Computed values

r2SCAN+rVV10 gives an N atom (in C4H12N2Si; bonded to 2 C and Si; N-C 1.45 Å, N-Si 1.71 Å) of the adsorbed product of the step N-SiH(NMe2)2* + H → N-SiH(NMe2)(NMeCH2)* + H2 (earlier: SiH(NMe2)3 binds at N-H and loses NMe2 as HNMe2) on β-Si3N4 (0001) facet functionalized with NH2 at 6.0/nm² and NH at 6.0/nm² (coverage 0.67 per nm²) (remark: the product may have lower forms) a height z (z = 0 at the top heavy atom of the adsorbate-free surface) of 2.6 Å. r2SCAN+rVV10 gives a Cl atom (bonded to W, and to Ir of the surface; Cl-W 2.82 Å, Cl-surface Ir 2.34 Å) of intact adsorbed WOCl4 on (2×2)-O_fcc/Ir(111) at θ_O = 0.25 (coverage 0.98 per nm²) (remark: partly dissociated, with a bond stretched by over 18%; at best metastable, as a reacted form is lower; a bond of the surface opens) a height z (z = 0 at the top heavy atom of the adsorbate-free surface) of 1.1 Å.